PBEsol predicts that As at the coincidence interface of Cu(111) with Ru(0001) (one solute atom per 0.72 nm², matched at 13:12 surface cells, rotated by 16.1°, Ru strained by -2.7% and -2.7%) (remark: the same calculation in r2SCAN missed its lab check; an idealized interface, with no sites tried inside the Ru; the conductor would break within itself first) has a ΔW_sep per solute atom (Rice-Wang), solute on the Cu fracture surface, negative for embrittlement of -0.74 eV.
r2SCAN gives Si at the Ru(0001)/Ti(0001) coincidence interface (one impurity atom per 1.01 nm², near-coincidence match of 16:13 surface cells, in-plane rotation 13.9°, misfit accommodated by straining the titanium 2.2% and 2.2%) (remark: this method missed its lab check; an idealized interface, with no sites tried inside the Ti; a lower structure may exist; the conductor would break within itself first) a ΔW_sep per solute atom (Rice-Wang), solute on the Ti fracture surface, negative for embrittlement of 0.81 eV and a change in work of separation per unit area (solute on the Ti fracture surface) of 0.13 J/m^2.
PBEsol gives bcc Mo Σ5 (310)[001] symmetrical tilt grain boundary with Sb impurity (Γ = 1/0.78 atoms/nm²) (remark: only its sign in r2SCAN was checked against measurements) a ΔW_sep per solute atom (Rice-Wang), solute at the most stable site of either fracture surface, negative for embrittlement of -2.44 eV.
r2SCAN predicts that Cu(Si) Σ11 (332)/[1-10] symmetric tilt grain boundary, fcc Cu host with Si at the boundary (Γ = 1/1.20 atoms/nm²) (remark: only its sign was checked against measurements) has a ΔW_sep per solute atom (Rice-Wang), as-cleaved solute site, negative for embrittlement of -0.24 eV and a change in work of separation per area, solute retained at the site exposed by cleavage of -0.03 J/m^2.
RPBE gives Si at the Σ7 [-111] symmetric tilt boundary with a (321) boundary plane in bcc W (Γ = 1/0.94 atoms/nm²) (remark: only its sign in r2SCAN was checked against measurements) a ΔW_sep per solute atom (Rice-Wang), as-cleaved solute site, negative for embrittlement of -0.21 eV.
r2SCAN gives copper substituted for tantalum at the (11-22) twin boundary in WC-structured TaN (Γ = 1/0.84 atoms/nm²) (remark: not checked against measurements; may not be fully relaxed; the host has moments that may be an artifact) a ΔW_sep per solute atom (Rice-Wang), as-cleaved solute site, negative for embrittlement of 0.21 eV, a change in work of separation per area, solute retained at the site exposed by cleavage of 0.04 J/m^2 and a ΔE_seg,surf vs substitutional site in bulk TaN, as-cleaved solute position, negative if bound of -2.00 eV.
rev-vdW-DF2 predicts that Cl substituting for Si at the coincidence interface of B20 CoSi(001) with two sheets of graphene (solute coverage of one atom per 0.77 nm², surface unit cells matched 4:15, relative rotation 15°, 0.8% and -3% strain on graphene) (remark: the same calculation in r2SCAN missed its lab check; an idealized interface, with no sites tried inside the graphene; the interface was relaxed in a higher electronic state) has a Rice-Wang strengthening potency per solute atom for solute remaining on graphene after fracture (negative for an embrittler) of 2.72 eV.
r2SCAN gives Cr substituting for Al at the Σ3 (111)[1-10] symmetric tilt grain boundary in CsCl-type RhAl (one solute atom per 0.61 nm²) (remark: not checked against measurements; the fracture surfaces are metastable) a ΔW_sep per solute atom (Rice-Wang), solute at the most stable site of either fracture surface, negative for embrittlement of -0.37 eV, a ΔW_sep per unit area with the solute on its preferred fracture surface, at the most stable site of -0.10 J/m^2 and an E_seg^FS (substitutional in bulk RhAl → lowest-energy site on either fracture surface, negative = bound) of -0.34 eV.
PBEsol predicts that Cu-for-Ni substitution at the CSL interface of NiAl(110) and 3C-SiC(111) (Si-terminated) (solute coverage 1 atom per 1.16 nm², 10:14 coincidence cell, 10.9° rotation, SiC strained 1.4% and -0.6%) (remark: the same calculation in r2SCAN missed its lab check; an idealized interface, with no sites tried inside the SiC; includes a transfer of charge that parted faces wouldn't have) has a Rice-Wang embrittlement energy per solute atom, signed negative for embrittlers and positive for cohesion enhancers, solute ending up on the SiC fracture surface of 0.75 eV.
RPBE predicts that Ta at the coincidence boundary between Cu (111) and 3C-SiC (-1-1-1) terminated by C (solute coverage 1 atom per 0.72 nm², 13:9 coincidence cell, 13.9° rotation, SiC strained -1.4% and -1.4%) (remark: the same calculation in r2SCAN missed its lab check; an idealized interface, with no sites tried inside the SiC) has a ΔW_sep per solute atom (Rice-Wang), solute on the Cu fracture surface, negative for embrittlement of 1.33 eV.
r2SCAN gives interstitial N at the coincidence interface of tetragonal MoSi2(110) with β-Si3N4(0001) (solute coverage 1 atom per 0.53 nm², 3:1 coincidence cell, 29.9° rotation, Si3N4 strained 3.1% and 2.8%) (remark: this method missed its lab check; an idealized interface, with no sites tried inside the Si3N4; the fracture surfaces are metastable; holds only for this coverage, as the guest rebuilds the face; includes a transfer of charge that parted faces wouldn't have) a Rice-Wang embrittlement energy per solute atom, signed negative for embrittlers and positive for cohesion enhancers, solute ending up on the Si3N4 fracture surface of 2.10 eV and a solute effect on work of separation, ΔW_sep per unit area, solute on the Si3N4 cleavage surface of 0.63 J/m^2.
RPBE gives the Cu-decorated coherent Rh(111)/Ru(0001) interface (one impurity atom per 0.75 nm², near-coincidence match of 1:1 surface cells, in-plane rotation 0°, misfit accommodated by straining the ruthenium -0.6% and -0.6%) (remark: the same calculation in r2SCAN missed its lab check; an idealized interface, with no sites tried inside the Ru; the conductor would break within itself first) a ΔW_sep per solute atom (Rice-Wang), solute on the Rh fracture surface, negative for embrittlement of -0.31 eV.
r2SCAN gives Mn on the Si site at the (101) twin boundary in C54 TiSi2 (A = 0.80 nm² per solute, unit cell set with c > b > a) (remark: not checked against measurements; the host has moments that may be an artifact) a ΔW_sep per solute atom (Rice-Wang), solute at the most stable site of either fracture surface, negative for embrittlement of -0.61 eV, a ΔW_sep per unit area with the solute on its preferred fracture surface, at the most stable site of -0.12 J/m^2 and an E_seg^FS (substitutional in bulk TiSi2 → lowest-energy site on either fracture surface, negative = bound) of -1.40 eV.
r2SCAN predicts that Ti substituting for Ni at the coincidence interface of NiAl(110) with Ru(0001) (one solute atom per 0.93 nm², matched at 8:15 surface cells, rotated by 30°, Ru strained by -0.2% and -2.2%) (remark: this method missed its lab check; an idealized interface, with no sites tried inside the Ru; the conductor would break within itself first) has a ΔW_sep per solute atom (Rice-Wang), solute on the Ru fracture surface, negative for embrittlement of 0.43 eV and a change in work of separation per unit area (solute on the Ru fracture surface) of 0.07 J/m^2.
PBEsol predicts that Cl substituting for Si at the coincidence interface of tetragonal MoSi2(110) with O-terminated α-quartz SiO2(0001) (one solute atom per 1.59 nm², matched at 9:7 surface cells, rotated by 19°, SiO2 strained by 4.4% and 4%) (remark: the same calculation in r2SCAN missed its lab check; an idealized interface, with no sites tried inside the SiO2; the partner has distorted; the fracture surfaces are metastable; the conductor would break within itself first; the bare oxygen-rich face may have a lower form) has a Rice-Wang embrittlement energy per solute atom, signed negative for embrittlers and positive for cohesion enhancers, solute ending up on the MoSi2 fracture surface of -2.25 eV.
RPBE predicts that silicon segregated at the Ir(111)∥TiN(001) coincidence interface (solute coverage 1 atom per 1.02 nm², 16:11 coincidence cell, 4.3° rotation, TiN strained 3.6% and 0.3%) (remark: the same calculation in r2SCAN missed its lab check; an idealized interface, with no sites tried inside the TiN) has a ΔW_sep per solute atom (Rice-Wang), solute on the Ir fracture surface, negative for embrittlement of -0.30 eV.
PBEsol gives Ru substituting for Al at the coincidence interface of Al3Sc(111) with N-terminated WC-type TaN(0001) (one solute atom per 0.87 nm², matched at 1:4 surface cells, rotated by 0°, TaN strained by -1.6% and -1.6%) (remark: the same calculation in r2SCAN missed its lab check; an idealized interface, with no sites tried inside the TaN; the conductor would break within itself first; the fracture surfaces are metastable) a Rice-Wang embrittlement energy per solute atom, signed negative for embrittlers and positive for cohesion enhancers, solute ending up on the Al3Sc fracture surface of 0.64 eV.
r2SCAN predicts that θ-CuAl2(001) (Al-terminated)/WC-type TaN(0001) (Ta-terminated) CSL interface with P in place of Cu (solute coverage 1 atom per 1.08 nm², 3:15 coincidence cell, 15° rotation, TaN strained 0.1% and -3.7%) (remark: this method missed its lab check; an idealized interface, with no sites tried inside the TaN; the fracture surfaces are metastable; a lower, rearranged form isn't counted; may depend strongly on the coverage; the host has moments that may be an artifact; the conductor would break within itself first) has a Rice-Wang embrittlement energy per solute atom, signed negative for embrittlers and positive for cohesion enhancers, solute ending up on the CuAl2 fracture surface of -0.90 eV and a solute effect on work of separation, ΔW_sep per unit area, solute on the CuAl2 cleavage surface of -0.13 J/m^2.
r2SCAN predicts that Ni solute at the CSL-matched Mo(110)‖Ru(0001) interface (one impurity atom per 1.05 nm², near-coincidence match of 15:16 surface cells, in-plane rotation 24.7°, misfit accommodated by straining the ruthenium 3% and 0.9%) (remark: this method missed its lab check; an idealized interface, with no sites tried inside the Ru) has a ΔW_sep per solute atom (Rice-Wang), solute on the Mo fracture surface, negative for embrittlement of -0.01 eV and a change in work of separation per unit area (solute on the Mo fracture surface) of 0.00 J/m^2.
PBEsol gives Ni at the coincidence interface of Mo(110) with bcc Ta(110) (one solute atom per 0.63 nm², matched at 9:8 surface cells, rotated by 19.5°, Ta strained by 1.1% and 1.1%) (remark: the same calculation in r2SCAN missed its lab check; an idealized interface, with no sites tried inside the Ta; an atom of the conductor has entered the other material) a ΔW_sep per solute atom (Rice-Wang), solute on the Ta fracture surface, negative for embrittlement of -0.87 eV.
r2SCAN predicts that Mg at the coincidence interface of Ru(0001) with Ti-terminated TiN(111) (one solute atom per 1.01 nm², matched at 16:13 surface cells, rotated by 13.9°, TiN strained by 0.3% and 0.3%) (remark: this method missed its lab check; an idealized interface, with no sites tried inside the TiN; the conductor would break within itself first) has a Rice-Wang embrittlement energy per solute atom, signed negative for embrittlers and positive for cohesion enhancers, solute ending up on the TiN fracture surface of -0.69 eV and a solute effect on work of separation, ΔW_sep per unit area, solute on the TiN cleavage surface of -0.11 J/m^2.
r2SCAN predicts that Ni at the coincidence interface of Rh(111) with β-Si3N4(0001) (one solute atom per 1.56 nm², matched at 25:3 surface cells, rotated by 30°, Si3N4 strained by 2% and 2%) (remark: this method missed its lab check; an idealized interface, with no sites tried inside the Si3N4; the host has moments that may be an artifact; the fracture surfaces are metastable; includes a transfer of charge that parted faces wouldn't have) has a Rice-Wang embrittlement energy per solute atom, signed negative for embrittlers and positive for cohesion enhancers, solute ending up on the Si3N4 fracture surface of 0.52 eV and a solute effect on work of separation, ΔW_sep per unit area, solute on the Si3N4 cleavage surface of 0.05 J/m^2.